{"formula": "monoclinic Pd2ZnSi", "sg": "P2_1", "xc": "r2SCAN", "volume [Å³ per atom]": 14.1}
{"formula": "triclinic CuP15", "sg": "P-1", "xc": "r2SCAN", "bulk modulus [GPa]": 21}
{"formula": "tetragonal Hf2PdN(112)", "sg": "P4/nmm", "xc": "r2SCAN", "surface energy [J/m²]": 1.90}
{"formula": "orthorhombic ScAl", "sg": "Cmcm", "xc": "r2SCAN", "mean energy of a set of vacancies [eV]": 1.88}
{"formula": "monoclinic RhPt3Sb4", "sg": "P2/m", "xc": "r2SCAN", "formation energy [eV per atom]": -0.45}
{"formula": "Ce2O2S", "sg": "P-3m1", "xc": "r2SCAN+rVV10", "remark": "the magnetic order is undecided", "largest atomic moment [μB]": 0.89, "magnetisation [T]": 0.00}
{"formula": "Hf3BO", "sg": "Pnma", "xc": "r2SCAN", "volume [Å³ per atom]": 14.3}
{"formula": "monoclinic MgMn3Mo4O16", "sg": "Cm", "xc": "r2SCAN+U", "formation energy [eV per atom]": -2.13}
{"formula": "orthorhombic Hf3Pt3CuInSn2", "sg": "Imm2", "xc": "r2SCAN", "formation energy [eV per atom]": -0.86}
{"formula": "orthorhombic B5CN4(102)", "sg": "Pmma", "xc": "r2SCAN", "work function [eV]": 4.79}
{"formula": "tetragonal MnPt12Sn3", "sg": "P4/mmm", "xc": "r2SCAN", "volume [Å³ per atom]": 16.0}
{"formula": "monoclinic LaPtAuSn2", "sg": "P2_1/m", "xc": "r2SCAN", "volume [Å³ per atom]": 23.4}